Task: estimate the HSE06 result for S vacancy in Ag2MgSiSe3S (Cm).
Answer: transition level above valence band (+2/0) 0.49 eV, transition level below conduction band (+2/0) 1.41 eV, transition level above valence band (0/-1) 1.62 eV and transition level below conduction band (0/-1) 0.28 eV

Task: estimate the HSE06 result for a selenium self-interstitial in ordered Mg0.8Zn0.2Se (R3m) (remark: further charges may be stable).
Answer: transition level above valence band (+2/0) 0.39 eV, transition level below conduction band (+2/0) 2.66 eV, transition level above valence band (0/-2) 2.94 eV and transition level below conduction band (0/-2) 0.11 eV

Q: What does r2SCAN give for cation-ordered orthorhombic ZnTiN2(110) surface (TiN-terminated, with N beneath)?
A: The computed gap at face is 1.88 eV.

Q: What does HSE06 give for InCl3 (R-3)?
A: The computed layer band gap is 5.40 eV.

Task: estimate the r2SCAN result for the neutral tin vacancy in K2NiF4-type Sr2SnO4 (I4/mmm) (at the Sn-rich extreme).
Answer: defect formation energy 10.0 eV

Task: estimate the r²SCAN with HSE06 band edges result for interstitial Si in forsterite (Mg2SiO4) (Pnma) (remark: further charges may be stable).
Answer: emission width at 300 K (electron capture at charge +3) 0.84 eV

Task: estimate the r²SCAN with HSE06 band edges result for the silver vacancy in AgZn2AlSe4 (I-42m) (remark: further charges may be stable).
Answer: emission width at 300 K (electron capture at charge 0) 0.35 eV

Q: What does r²SCAN with HSE06 band edges give for Ti vacancy in Ti3GeO8 (C222) (site 4k at 0.25 0.25 0.75)?
A: The unpaired electrons (charge +2) is 0.00, the unpaired electrons (charge +1) is 1, the unpaired electrons (charge 0) is 2 and the unpaired electrons (charge -4) is 0.00.

Task: estimate the HSE06 result for the (110) surface of CaO2 (Pna21) (ending in O over O and CaO, from the bulk band edges).
Answer: electron affinity 0.2 eV

Task: estimate the r²SCAN with HSE06 band edges result for an yttrium self-interstitial in Y2ZnS4 (Pnma) (remark: further charges may be stable).
Answer: unpaired electrons (charge +3) 0.00, unpaired electrons (charge +2) 1 and unpaired electrons (charge +1) 0.00

Task: estimate the r2SCAN result for ordered Ga0.5Al1.5O3(101) surface (P-1) (GaAl-terminated, with 2 O beneath, from the bulk band edges).
Answer: ionization energy 8.2 eV

Task: estimate the r²SCAN+U result for Ba2MnB6O12(0001) surface (R-3) (Ba-terminated, with B3O6 beneath).
Answer: outer atoms move out from slab middle (Ba) -0.52 Å

Task: estimate the r2SCAN result for hexagonal BaAl2O4 (P63).
Answer: nearest neighbours (Al–O) 1.74 Å and nearest neighbours (Ba–O) 2.67 Å

Task: estimate the r²SCAN+rVV10 result for Bi4As2Se3 (P-3m1).
Answer: layer electron affinity 5.03 eV, layer thickness between outermost nuclei 14.01 Å, layer strain when freed -0.2 %, layer spacing in the crystal 16.70 Å and shortest contact between layers 3.63 Å

Q: What does r²SCAN with HSE06 band edges give for Dy on Pt's site in Mg2Pt3O8 (C2/m) (site 4h at 0 0.25 0.5, in equilibrium with the phases into which the crystal would decompose) (remark: further charges may be stable)?
A: The formation energy with Fermi level at valence band top (charge 0) is 2.48 eV and the formation energy with Fermi level at valence band top (charge -1) is 3.06 eV.

Q: What does r²SCAN with HSE06 band edges give for Li on Zn's site in ZnPdF6 (R-3) (in the growth that favours it most) (remark: further charges may be stable)?
A: The formation energy with Fermi level in mid gap is 0.83 eV.